Calculated properties

At the DD-PBE0 on HSE06 geometries level, In on Hf's site next to interstitial Li in monoclinic HfO2 (space group P21/c) (charge +1, spin 1/2, about C1 symmetry, nucleus: O with 2 Hf at 2.06 to 2.13 Å, 1 Li at 2.13 Å and 1 In at 2.15 Å, 4.95 Å from the atom with the most spin) (remark: the sign means little, as η is near 1) shows a quadrupolar coupling constant χ of oxygen-17 of -2.32 MHz. At the r²SCAN on HSE06 geometries level, Fe_Ga-Ca_Ga in β-gallium sesquioxide (space group No. 12) (charge -1, spin 5/2, on the Ga site with 6 O at a mean 2.00 Å and the Ga site with 6 O at a mean 2.00 Å, about C1 symmetry, nucleus: O with 1 Ga at 1.80 Å, 1 Fe at 1.88 Å and 1 Ca at 2.21 Å, 1.88 Å from the atom with the most spin) shows a quadrupolar coupling constant χ of oxygen-17 of -4.21 MHz and a spin density integrated over the atom's Voronoi cell of 0.214 electrons.